TlCuHfSe3 (Cmcm) | r²SCAN + SOC (remark: The undoped crystal's own electrons and holes change the coefficient by 10 μV/K or more up to 10¹⁸ per cm³ at 600 K and up to 10¹⁹ at 900 K, and the second set's often at heavier doping and lower temperature too. Those values hang on the gap, and on giving electrons and holes the same relaxation time. r2SCAN usually makes a gap too narrow. HSE06 gives these bands a gap of 1.19 eV) | intrinsic a-axis thermopower at 600 K -83 μV/K | intrinsic a-axis thermopower at 900 K -91 μV/K | intrinsic b-axis thermopower at 600 K -740 μV/K | intrinsic b-axis thermopower at 900 K -559 μV/K | c-axis Seebeck coefficient α_c (undoped, T = 600 K) 520 μV/K | c-axis Seebeck coefficient α_c (undoped, T = 900 K) 398 μV/K
α-lithium aluminum oxide (R-3m) | r2SCAN meta-GGA | vibrational free energy F_vib at T = 50 K 85 meV atom⁻¹ | vibrational free energy F_vib at T = 100 K 85 meV atom⁻¹ | vibrational free energy F_vib at T = 200 K 82 meV atom⁻¹ | vibrational free energy F_vib at T = 298 K 73 meV atom⁻¹ | vibrational free energy F_vib at T = 600 K 14 meV atom⁻¹ | vibrational free energy F_vib at T = 1000 K -118 meV atom⁻¹
CaBi2MnO6 (R3), at 300 K | r²SCAN+U | grain-interior phonon thermal conductivity parallel to a at 100 nm grain size 1.6 W/(m·K) | intragranular κ_lat along the b axis (grain size 100 nm) 1.6 W/(m·K) | lattice thermal conductivity along the c axis within a single 100 nm grain 1.3 W/(m·K)
LaInTe2 (Amm2), at 300 K | r²SCAN+rVV10 | phononic part of the thermal conductivity 1.4 W/(m·K) | lattice contribution to thermal conductivity in the isotopically pure limit 1.4 W/(m·K) | lattice thermal conductivity at a crystallite size of 100 nm 1.2 W/(m·K) | thermal diffusivity of the lattice 1.0 mm²/s | volumetric specific heat at constant volume 1.31 MJ/(m³ K) | specific-heat-weighted anharmonic phonon linewidth in percent of frequency 3.4